Calculated properties

Compound & Symmetry & System & Functional & Remark & Result \\
\hline
Fe$_{4}$Zr$_{4}$Si$_{7}$ & I4/mmm & (110) slab, slab: large & DFT (r2SCAN) & - & adsorption energy of N by r2SCAN -2.84 eV \\
IrFeMg & Imma & (001) slab, slab: large & DFT (r2SCAN) & - & adsorption energy of N by r2SCAN -0.77 eV; adsorption energy of O by r2SCAN -1.67 eV; adsorption energy of N less that of O by r2SCAN 0.90 eV \\
Mo$_{2}$TaTi$_{2}$ & R$\bar{3}$m & (20$\bar{2}$5) slab, slab: large & DFT (r2SCAN) & - & adsorption energy of N by r2SCAN -4.11 eV; adsorption energy of O by r2SCAN -3.36 eV; adsorption energy of N less that of O by r2SCAN -0.755 eV \\
Ta$_{2}$N & P$\bar{3}$1m & (11$\bar{2}$1) slab & DFT (r2SCAN) & - & adsorption energy of N by r2SCAN -2.90 eV \\
Al$_{3}$Fe$_{7}$ & R$\bar{3}$m & (0001) slab, slab: large & DFT (r2SCAN) & - & adsorption energy of N by r2SCAN -1.20 eV; adsorption energy of O by r2SCAN -1.31 eV; adsorption energy of N less that of O by r2SCAN 0.109 eV \\
Ta$_{5}$Ge$_{3}$ & I4/mcm & - & DFT (r2SCAN) & −2.83 eV on another face & adsorption energy of N by r2SCAN -2.62 eV \\
IrY$_{2}$ & Pnma & (001) slab & DFT (r2SCAN) & - & adsorption energy of N by r2SCAN -1.62 eV \\
BiTi$_{3}$ & Cmcm & (001) slab, slab: large & DFT (r2SCAN) & - & adsorption energy of N by r2SCAN -2.65 eV \\